Computed values

Compound; Space group; Method; Hyperbolic bandwidth [eV]; Average interband ε₂ between 800 and 2500 nm
BaCu2Al3; No. 191; DFT-r2SCAN; 0.00; 32
In2Sn5; No. 71; DFT-r2SCAN; 0.00; 77
CaPd5Sb2; No. 71; DFT-r2SCAN; 0.00; 34
Sr2Pd3Zn; No. 194; DFT-r2SCAN; 0.00; 35
Ba2MgPd4In3; No. 115; DFT-r2SCAN; 0.00; 32
Y2Zn3Si; No. 26; DFT-r2SCAN; 0.00; 37
Mg3Pt2Ag; No. 65; DFT-r2SCAN; 0.00; 37
La2PtCu4Ge3; No. 115; DFT-r2SCAN; 0.00; 36